Simulation summary

Compound  Space group  System  Theory  Remark  Ionization potential [eV]
BiSbTe3  R3m  sheet, 3 layers  PBE+D3(BJ)  doubtful  4.80